Simulation summary

Within RPBE, BaPbNiO3 [Imm2] (at 2.5 GPa) (remark: doubtful) is found to have a density of states within about 0.2 eV of the Fermi level of 0.288 states/eV per atom. Sn2PtTe6 [#164] was studied in LDA (VWN) (remark: doubtful), where its density of states within about 0.2 eV of the Fermi level equals 0.528 states/eV per atom. Within rev-vdW-DF2, NbSi3C3Sn [P3m1] is found to have a density of states within about 0.2 eV of the Fermi level of 0.459 states/eV per atom. Within GGA-PBEsol, NiCo2SiGe [P-6m2] is found to have a density of states within about 0.2 eV of the Fermi level of 0.893 states/eV per atom.